DFT results

amorphous InGaZnO4, Ga atom (bonded to 4 O at 1.81 to 1.92 Å), defect-free, quenched sample 5 by HSE06 on r2SCAN geometries (remark: such values missed their lab check; a learned potential made the glass) -> ⁷¹Ga quadrupolar coupling constant C_Q 21.6 MHz